1. LaGaBi2O6 in R3: PBE (remark: doubtful) electron effective mass 0.85 electron masses
2. LaScO₃ (lanthanum scandate) in P3m1, trigonal: PBE electron effective mass 1.05 electron masses
3. BaTi2O5 in C2, -2.4% biaxial strain in the (100) plane: PBEsol electron effective mass 0.92 electron masses
4. orthorhombic tridymite (SiO2) in C2221: PBEsol electron effective mass 0.55 electron masses; vs measured: SiO2 (amorphous): electron mass 0.5 m_e (film, tunnelling effective mass, thermally grown thin oxide, Fowler-Nordheim tunnelling)
5. GaB₂N₂P in P3m1, trigonal, P = 10 GPa: TASK electron effective mass 0.38 electron masses
6. Na₂Cu₂WO₆ in C2/m, monoclinic: r²SCAN+rVV10 electron effective mass 4.73 electron masses
7. InGa3Al2P6 in R3, +0.5% uniaxial strain along [1-100]: PBEsol electron effective mass 0.14 electron masses
8. Pb2TiZrO6 in Pmm2: PBE (remark: doubtful) electron effective mass 1.01 electron masses
9. Cs5RbBr6 in P2/m, -2.4% uniaxial strain along [100], other dimensions held: PW91 electron effective mass 0.33 electron masses
10. Sr2HfTiO6 in Pmm2, +2% uniaxial strain along [010], other dimensions held: PBEsol electron effective mass 1.79 electron masses
11. c-boron nitride, P = 6 GPa: MS2 electron effective mass 0.37 electron masses
12. GaB₂P₃ in Cmc2₁, orthorhombic, (100) plane strained biaxially by -1.2%: PBE (remark: doubtful: the gap is so narrow that the bands may be inverted) electron effective mass 0.40 electron masses